DFT results

KAuC2 [P4/mmm] was studied in GGA-PBEsol, where its calculated smallest direct gap equals 1.976 eV.